Calculated properties

Formula  Space group  Case  Functional  Remark  Result
the gas-phase dissociative ionization e⁻ + AlCl2(NC4H8) → AlCl(NC4H8)⁺ + Cl + 2 e⁻  -  ligand: pyrrolidino  ωB97M-V//ωB97X-D3(BJ)  not checked against measurements  thermochemical threshold energy at 0 K 12.04 eV
the gas-phase ion-pair formation e⁻ + GeH2(NH3) → GeH2⁻ + NH3⁺ + e⁻  -  -  CCSD(T)//ωB97X-D3(BJ)  not checked against measurements  thermochemical threshold energy at 0 K 9.95 eV
GeF₄ adsorbed on the α-cristobalite SiO₂ (101) surface (4.9 single silanols nm⁻²)  -  coverage 0.61 per nm², reacted: split into GeOHF3 (with OH from the surface, unbound) and F (on Si), 1 Ge-F bond opened  rev-vdW-DF2//r²SCAN+rVV10  the same calculation in r2SCAN+rVV10 missed its lab check; other products may be lower  reactive adsorption energy from the gas (negative if exothermic) -0.82 eV
Cu₂O(100) with 5.6×10¹⁴ cm⁻² bridging OH (copper native oxide model)  -  reaction HfCl4 → HfCl3* + Cl* at a full inhibitor layer of ethanol (bound by EtOH + OH* → C2H5O* + H2O; 5.6 per nm²), less one molecule per cell,, 1.43 nm² periodic slab model  r²SCAN+rVV10  -  Bader charge of the reacting Cu atom at the transition state 0.56 e; Bader charge of the reacting O atom at the transition state -1.24 e; Bader charge of the reacting Hf atom at the transition state 2.47 e; Bader charge of the reacting Cl atom at the transition state -0.68 e
C at the coincidence interface of Ir(111) with Ti-terminated TiN(111)  -  one solute atom per 1.02 nm², matched at 16:13 surface cells, rotated by 13.9°, TiN strained by 0.8% and 0.8%  r²SCAN  not checked against measurements; an idealized interface, with no sites tried inside the TiN; the conductor would break within itself first  free-surface segregation energy from an interstitial site in bulk Ir (negative if bound) (solute on the Ir fracture surface) -2.41 eV
unsupported (101) nanosheet comprising 8 cationic layers of orthorhombic Pca21-ZrO₂  -  polarization along c, HF adsorbed on both sides, 3 per side per 37 Å² surface cell  r²SCAN+rVV10  not checked against measurements; it may have no barrier to the lower form; only metastable  mean bond length of F bound to 1 cation (at the polarization's positive face) 2.03 Å; mean Bader charge of F bound to 1 cation (at the polarization's positive face) -0.77 e; mean bond length of F bound to 2 cations (at the polarization's positive face) 2.19 Å; mean Bader charge of F bound to 2 cations (at the polarization's positive face) -0.78 e; mean bond length of O bound to 3 cations (at the polarization's positive face) 2.09 Å; mean Bader charge of O bound to 3 cations (at the polarization's positive face) -1.32 e
H-Si(111) surface  -  reaction SiHCl3(g) + H* → SiHCl2* + HCl(g) (exchange with a surface group; the two bonds swap partners) at a surface Si atom, computational cell spanning 1.15 nm^2  HSE06-D3(BJ)//r²SCAN+rVV10 with a CCSD(T) cluster correction  not checked against measurements  adsorption energy before reaction (negative if bound) -0.33 eV; reaction energy (from the separated reactants to the separated products) 0.48 eV; reaction energy (from the separated reactants to the adsorbed products, before desorption) 0.28 eV; desorption energy of the gaseous product 0.20 eV
Sr₂N  R3̄m, rhombohedral  -  RPBE + Boltzmann transport with electron-phonon scattering  the same calculation in r2SCAN missed its lab check on Hall coefficients for a constant mean free path; without dispersion, so weakly bound layers or chains may lie too far apart; so anisotropic that a polycrystal's value can lie far from the mean  ordinary weak-field Hall coefficient at 295 K (negative if electron-like) (field along a) -8.89 ×10⁻¹⁰ m³/C; ordinary weak-field Hall coefficient at 295 K (negative if electron-like) (field along c) -6.08 ×10⁻¹⁰ m³/C; ordinary weak-field Hall coefficient at 295 K (negative if electron-like) (averaged over directions) -7.95 ×10⁻¹⁰ m³/C; phonon-limited Hall mobility at 295 K (from the means over directions) 67 cm²/(V s)
gaseous ReCl  -  name: rhenium monochloride  ωB97X-D3(BJ)  a ground state's spin is unsure  Re-Cl distance 2.198 Å
TiO₂ with a rutile-type crystal structure  -  (110) film at +3% biaxial strain, space group Ima2  GGA-PBEsol  not checked against measurements  calculated band gap 2.0 eV
Ge-I  -  Sn_Ge–Si_Ge, trigonal C_3v center with net charge 0, cell parameters taken from experiment  r²SCAN  -  mean distance from Si to 3 Ge neighbours (for the defect's Si, 64-site cell, one k-point) 2.391 Å; net spin moment 0 μB
diamond (C)  -  Alᵢ, net charge +2, 1 unpaired e⁻, 1E20 defects/cc, free-carrier scattering omitted  HSE06 (partly with r²SCAN force constants) + T-matrix and Boltzmann transport  the same calculation in r2SCAN missed its lab check on dopants that give free carriers; leaves out scattering by the defect's spin or reorientation; from a small supercell, whose images affect the defect strongly  lattice thermal conductivity at 200 K 1370 W/(m K); lattice thermal conductivity at 400 K 489 W/(m K); lattice thermal conductivity at 600 K 391 W/(m K)
MoBr4 adsorbed on Mo(110) precovered with 23.2 B per nm²  -  1.12 nm² cell  rev-vdW-DF2  -  longest Mo-Br bond length within the adsorbate 2.38 Å
tetragonal rutile SnO₂  -  Fe_Sn, charge 0, spin 2, about D2h symmetry, nucleus: Sn with 6 O at 2.05 to 2.11 Å, 3.16 Å from the atom with the most spin, mean of 2 alike  HSE06  the isotropic part lacks core polarization  isotropic ¹¹⁹Sn hyperfine coupling a -61.7 MHz; axial ¹¹⁹Sn hyperfine coupling b (A∥ = a + 2b) -2.62 MHz
NH₂/H-terminated AlN(101̄0) (one NH₂ on each surface Al, one H on each surface N)  -  band of the scissor of NH2 bonded to Al (6 modes per cell) at the reacting site before the step N-H* + HfCl4 → N-HfCl3* + HCl, slab model with a cell area of 0.9 nm²  r²SCAN+rVV10  not checked against measurements  infrared intensity (per cell, field normal to the surface) 110 km/mol
a free-standing (-101) film of 8 cation layers cut from monoclinic (P21/c) HfO2  -  bare  HSE06 on r²SCAN+rVV10 geometries  not checked against measurements; the k-mesh can miss a band edge  electron affinity (from the bulk band edge, mean of both faces) 2.08 eV
cubic BN  -  Ti_B  HSE06  less sure for a partly filled d or f shell; the host's gap may be too narrow; this method missed its lab check  transition level above valence band (+1/0) 3.25 eV; transition level below conduction band (+1/0) 2.54 eV; transition level above valence band (0/-1) 5.43 eV; transition level below conduction band (0/-1) 0.36 eV
an O vacancy near the interface of Al2O3 on GaN(0001)  -  1.7 Å into the amorphous Al2O3 from interface 2, the N face, (000-1), of GaN against Al2O3, at a site bonded to 3 Al  HSE06  one site in one model; a metastable level; the defect moves or rebonds away from this site; this method missed its lab check; includes rebonding  vertical level above valence band of GaN (charge +1 to 0) 3.41 eV; relaxation energy after the vertical transition (charge +1 to 0) 1.48 eV; mass-weighted displacement ΔQ between the charge states (+1/0) 3.3 amu^½ Å
amorphous InGaZnO4 of low density (4.75 g/cm³)  -  metal with a share of the trapped electrons at interstitial H (charge -1; with two electrons trapped on metals)  r²SCAN  such values missed their lab check; a learned potential made the glass; some sites may ionize in a larger cell; most sites include a lasting rearrangement of the glass; most sites are probably less stable than at charge +1  size of the quadrupole coupling C_Q of ⁷¹Ga (mean over 5 sites where that is Ga) 21.2 MHz; size of the quadrupole coupling C_Q of ⁷¹Ga (lowest of 5 sites where that is Ga) 17.3 MHz; size of the quadrupole coupling C_Q of ⁷¹Ga (highest of 5 sites where that is Ga) 24.7 MHz; scatter (1σ) of the size of the quadrupole coupling C_Q of ⁷¹Ga (over 5 sites where that is Ga) 3.2 MHz
amorphous In-Ga-Zn oxide (In:Ga:Zn = 1:4:1)  -  O atom (neighbours Ga at 1.99 Å (which has 4 O), In at 2.10 Å (5 O), In at 2.19 Å (6 O), In at 2.23 Å (6 O); 2.78 Å from the defect) at an O vacancy (charge +1; the missing O was bonded to 2 Ga; nearest metals Ga at 1.9 Å, Ga at 2.4 Å, Zn at 2.7 Å, Ga at 2.9 Å and Zn at 3.0 Å)  LAK on r²SCAN geometries  a learned potential made the glass; this form is never the stable one in HSE06  net s spin on the atom (in its PAW sphere) 0.010 electrons; net p spin on the atom (in its PAW sphere) 0.057 electrons
the gas-phase reaction MoOF4 + Si(NH2)4 → MoO(NHSi(NH2)3)F3 + HF  -  second reactant: a molecular model of an amino group; surface modeled: silicon nitride  r²SCAN-D4//ωB97X-D3(BJ) (ωB97X-V for some structures)  not checked against measurements; the new group bends back onto the metal, which a surface may not allow  reaction enthalpy at 298 K -8.8 kJ/mol
single Na interstitial in a-C:H with 36% H content  -  energetically preferred site of each cell, arithmetic mean over cells  DD-PBE0 on r²SCAN geometries  not checked against measurements; the glass is a bond-switching model  transition level above valence band (+1/0) 2.52 eV
bare Cu(110) following fluorine adsorption, 22.3 × 10¹⁴ cm⁻² F added  -  reaction F(g) → F(surface), in-plane supercell area: 0.72 nm2  RPBE//r²SCAN+rVV10  r2SCAN+rVV10 missed its lab check; a rebuilt layer, which a real surface needn't reach  mean reaction energy (from zero up to this coverage) -3.19 eV
non-crystalline In–Ga–Zn oxide with [In]:[Ga]:[Zn] = 1:3:2  -  O atom (bonded to 3 Ga; 2.90 Å from the defect) at interstitial H (charge +1; as a hydroxyl; nearest metals Ga at 2.3 Å, Zn at 2.4 Å, Ga at 3.3 Å, Zn at 3.3 Å and Zn at 3.4 Å)  LAK on r²SCAN geometries  such values missed their lab check; a learned potential made the glass  quadrupole coupling C_Q of ¹⁷O 5.09 MHz